Simulation summary

a-HfO2 (6.7 OH/nm²), dimethylbis(methylcyclopentadienyl)hafnium adsorbed on a full inhibitor layer of (dimethylamino)trimethylsilane (bound by SiMe3(NMe2) + H* → SiC3H9* + C2H7N; 2.5 per nm²), less one molecule per cell,, in-plane cell area 1.19 nm² | transition-state theory on r2SCAN+rVV10 (remark: not checked against measurements; one patch of a glass that a learned potential made; with estimated vibrations) | Arrhenius activation energy of molecular desorption (250 °C) 0.94 eV | log10 of the prefactor of molecular desorption in s⁻¹ (250 °C) 18.4 | log10 of the rate constant of molecular desorption in s⁻¹ (150 °C) 7.1 | log10 of the rate constant of molecular desorption in s⁻¹ (250 °C) 9.3 | log10 of the rate constant of molecular desorption in s⁻¹ (350 °C) 10.7
bare Mo(110), MoCl5 adsorbed on a full inhibitor layer of imidazole (bound by imidazole → C3H3N2* + ½ H2; 5.9 per nm²), 1.54 nm² cell | transition-state theory on r2SCAN+rVV10 (remark: not checked against measurements; each molecule is taken to wait as the bound ion; the adsorbed precursor is ionized, so this holds only at about one per cell; with estimated vibrations) | Arrhenius activation energy of molecular desorption (400 °C) 3.84 eV | log10 of the prefactor of molecular desorption in s⁻¹ (400 °C) 16.8 | log10 of the rate constant of molecular desorption in s⁻¹ (250 °C) -20.2 | log10 of the rate constant of molecular desorption in s⁻¹ (400 °C) -11.9 | log10 of the rate constant of molecular desorption in s⁻¹ (550 °C) -6.7
a-Al2O3 (7.2 OH/nm²), HfCl4 adsorbed on a full inhibitor layer of acetylacetone (enol) (bound by Hacac + OH* → C5H7O2* + H2O; 3.6 per nm²), in-plane cell area 1.11 nm² | transition-state theory on ωB97M-V//r2SCAN+rVV10 (remark: not checked against measurements; one patch of a glass that a learned potential made; the slab has a lower form; with estimated vibrations) | Arrhenius activation energy of molecular desorption (250 °C) 1.66 eV | log10 of the rate constant of molecular desorption in s⁻¹ (150 °C) -2.7 | log10 of the rate constant of molecular desorption in s⁻¹ (250 °C) 1.1 | log10 of the rate constant of molecular desorption in s⁻¹ (350 °C) 3.6
a-SiO2 (4.1 OH/nm²), MoO2Br2 adsorbed on a full inhibitor layer of acetic acid (bound by AcOH + OH* → C2H3O2* + H2O; 3.4 per nm²), in-plane cell area 1.45 nm² | transition-state theory on r2SCAN+rVV10 (remark: not checked against measurements; one patch of a glass that a learned potential made; the slab has a lower form; with estimated vibrations) | Arrhenius activation energy of molecular desorption (400 °C) 0.88 eV | log10 of the prefactor of molecular desorption in s⁻¹ (400 °C) 18.0 | log10 of the rate constant of molecular desorption in s⁻¹ (250 °C) 9.4 | log10 of the rate constant of molecular desorption in s⁻¹ (400 °C) 11.4 | log10 of the rate constant of molecular desorption in s⁻¹ (550 °C) 12.5
W (110), bare, MoO2Cl2 adsorbed on a full inhibitor layer of butanethiol (bound by BuSH → C4H9* + S* + ½ H2; 2.7 per nm²), less one molecule per cell,, in-plane cell area 1.48 nm² | transition-state theory on optB88-vdW//r2SCAN+rVV10 (remark: not checked against measurements; with estimated vibrations) | Arrhenius activation energy of molecular desorption (400 °C) 3.52 eV | log10 of the rate constant of molecular desorption in s⁻¹ (250 °C) -15.9 | log10 of the rate constant of molecular desorption in s⁻¹ (400 °C) -8.3 | log10 of the rate constant of molecular desorption in s⁻¹ (550 °C) -3.6
clean TiN(100) surface, MoO2Cl2 adsorbed on a full inhibitor layer of butyltrihydroxysilane (bound by Si(nBu)(OH)3 → SiC4H11O3* + ½ H2; 5.6 per nm²), less one molecule per cell,, in-plane cell area 1.78 nm² | transition-state theory on r2SCAN+rVV10 (remark: not checked against measurements; it binds more strongly between the inhibitors; with estimated vibrations) | Arrhenius activation energy of molecular desorption (400 °C) 1.11 eV | log10 of the prefactor of molecular desorption in s⁻¹ (400 °C) 19.1 | log10 of the rate constant of molecular desorption in s⁻¹ (250 °C) 8.4 | log10 of the rate constant of molecular desorption in s⁻¹ (400 °C) 10.8 | log10 of the rate constant of molecular desorption in s⁻¹ (550 °C) 12.3
bare Cu(111), tetrakis(dimethylamido)zirconium adsorbed, 0.88 nm² cell | transition-state theory on r2SCAN+rVV10 (remark: crowded by its periodic images) | Arrhenius activation energy of molecular desorption (250 °C) 2.00 eV | log10 of the prefactor of molecular desorption in s⁻¹ (250 °C) 22.5 | log10 of the rate constant of molecular desorption in s⁻¹ (150 °C) -1.3 | log10 of the rate constant of molecular desorption in s⁻¹ (250 °C) 3.3 | log10 of the rate constant of molecular desorption in s⁻¹ (350 °C) 6.3 | log10 of the rate constant of molecular desorption in s⁻¹ (450 °C) 8.5
amorphous Si3N4 with 4.3 NH2 and 4.3 NH per nm², diethyl sulfide adsorbed, 1.16 nm² cell | transition-state theory on ωB97M-V//r2SCAN+rVV10 (remark: not checked against measurements; one patch of a glass that a learned potential made; the slab has a lower form) | Arrhenius activation energy of molecular desorption (250 °C) 0.60 eV | log10 of the rate constant of molecular desorption in s⁻¹ (150 °C) 9.1 | log10 of the rate constant of molecular desorption in s⁻¹ (250 °C) 10.5 | log10 of the rate constant of molecular desorption in s⁻¹ (350 °C) 11.4 | log10 of the rate constant of molecular desorption in s⁻¹ (450 °C) 12.0
Ru (0001), bare, dicarbonyl(cyclopentadienyl)(ethyl)ruthenium adsorbed on a full inhibitor layer of aniline (bound by aniline → C6H6N* + ½ H2; 1.9 per nm²), in-plane cell area 1.57 nm² | transition-state theory on r2SCAN+rVV10 (remark: not checked against measurements; with estimated vibrations) | Arrhenius activation energy of molecular desorption (250 °C) 1.97 eV | log10 of the prefactor of molecular desorption in s⁻¹ (250 °C) 19.9 | log10 of the rate constant of molecular desorption in s⁻¹ (150 °C) -3.5 | log10 of the rate constant of molecular desorption in s⁻¹ (250 °C) 1.0 | log10 of the rate constant of molecular desorption in s⁻¹ (350 °C) 4.0